DFT results

According to r2SCAN+rVV10, the band of the antisymmetric deformation of CH3 bonded to N (2 modes per cell) at the reacting site after the step O-H* + (O)2Hf(NEtMe)2* → (O)3Hf(NEtMe)* + HNEtMe (earlier: Hf(NEtMe)4 binds at O-H and loses NEtMe as HNEtMe, then the grafted group loses NEtMe as HNEtMe to another O-H) on a-SiO<sub>2</sub> with 4.1 surface OH sites per nm² (simulation cell of 1.5 nm²) (remark: not checked against measurements; one small patch, and a learned potential made the glass; the product may have lower forms) has an IR intensity per cell with the field normal to the surface of 2.2 km/mol.